Calculated properties

According to TASK, an O vacancy near the interface of monoclinic HfO2(001) on amorphous SiO2 (3.4 Å into the amorphous SiO2 from interface 1, at a site bonded to 2 Si) (remark: one site in one model; the same calculation in HSE06 missed its lab check) has a Fermi level above the monoclinic HfO2 VBM at which charge states +2 and 0 have equal formation energy of 1.57 eV.